Calculated properties

formula, symmetry, system, functional, remark, calculated E_gap [eV], expt.
Li32Hf16AsN31, P3m1, -, hybrid DFT (HSE06), -, 2.5, -
BNa3O3, "R-3c, no. 167", -, hybrid DFT (HSE06), -, 4.2, -
CLaNSi, "I212121, no. 24", -, hybrid DFT (HSE06), -, 1.3, -
calcium silver aluminum selenide (Ca7AgAl17Se32), "P1, no. 1", -, hybrid DFT (HSE06), -, 2.5, -
cesium rubidium tin oxide (CsRbSn2O3), "R-3m, no. 166", -, hybrid DFT (HSE06), -, 1.8, -
copper zinc aluminum selenide (CuZn6AlSe8), "F-43m, no. 216", -, r2SCAN+rVV10, -, 0.9, -
Cs3NbTe4, Pnma, -, an optimally tuned hybrid with spin-orbit coupling, -, 2.7, -
Br3F5Pt2, "P21, no. 4", -, rev-vdW-DF2, -, 1.0, -
lithium silver strontium fluoride (LiAg24Sr7F48), "Cmm2, no. 35", -, hybrid DFT (HSE06), -, 0.4, -
copper vanadium molybdenum sulfide (Cu2V2Mo7S18), "C2/m, no. 12", -, hybrid DFT (HSE06), -, 1.2, -
calcium zinc silicide (Ca3ZnSi2), "Pnma, no. 62", -, DFT (r2SCAN), -, 0.0, -
ordered Sn0.5Ge0.5I2, "P2/m, no. 10", start: r²SCAN, GW (G0W0 from r2SCAN), -, 2.9, -
Ba-Ag compound Ba3Ag2, "R-3, no. 148", -, DFT (r2SCAN), -, 0.0, -
aluminum phosphide (AlP), "P6cc, no. 184", -, DFT (r2SCAN), -, 2.4, AlP (F-43m): band gap = 2.45 eV (300 K)
nickel platinum silicide (Ni6PtSi), "Fm-3m, no. 225", -, DFT (r2SCAN), -, 0.0, -
ordered WTe0.5Se1.5, "R3m, no. 160", -, hybrid DFT (HSE06), -, 1.7, -
KTmZrSe4, P21/c, -, hybrid DFT (HSE06), 4f levels left out, 1.9, -
B2N8Zn9, "P213, no. 198", -, DD-r2SCANH with spin-orbit coupling, -, 1.9, -
cobalt gold oxide (CoAuO2), "P63/mmc, no. 194", -, DFT (r2SCAN), -, 0.6, -
Pb2InTe2Br, Cmcm, -, hybrid DFT (HSE06), -, 0.5, -
LaN, F-43m, -, hybrid DFT (HSE06), -, 2.2, -
FSSr, "Cmce, no. 64", -, hybrid DFT (HSE06), -, 2.7, -
yttrium niobium oxide (YNbO4), "P2/c, no. 13", -, hybrid DFT (HSE06), -, 5.0, YNbO4 (C2/c): optical gap = 4.4 eV (luminescence excitation spectrum)
lanthanum rhodium tantalum oxide (La2RhTaO7), "Imma, no. 74", -, hybrid DFT (HSE06), -, 2.1, -
Cu2GeTe3, Cc, -, hybrid DFT (HSE06), -, 0.2, -
O3SbY, "P21/c, no. 14", -, DD-RSH-CAM with spin-orbit coupling, -, 4.5, -
Ca2MnGaO5, Ima2, -, DFT (r2SCAN), -, 0.0, -
O48Si16TeTi7, "P2, no. 3", -, r2SCANh, -, 3.3, -
beryllium antimonide (BeSb2), "C2/c, no. 15", -, r2SCAN+rVV10, -, 0.3, -
ordered W0.5Mo0.5Te2, "Pmma, no. 51", -, hybrid DFT (HSE06), -, 1.1, -
B15C24N13, P-6, -, hybrid DFT (HSE06), -, 0.9, -
scheelite-type GeO4Pu, -, -, r2SCAN+rVV10, -, 1.5, -